Simulation summary

crystal & symmetry & system & theory & remark & quadrupole coupling eQVzz/h of ⁷⁵As [MHz] & field-gradient asymmetry η & net spin on the atom (in its Voronoi cell) [electrons] & net s spin on the atom (in its PAW sphere) [electrons] & net p spin on the atom (in its PAW sphere) [electrons] \\
\hline
zinc-blende GaAs & F-43m & Si on As's site next to a vacancy of Ga, charge -1, spin 1/2, about Cs symmetry, nucleus: As with 4 Ga at 2.45 to 2.47 Å, 4.0 Å from the atom with the most spin & HSE06 & this charge is never the stable one & 15.1 & 0.05 & 0.039 & 0.002 & 0.021 \\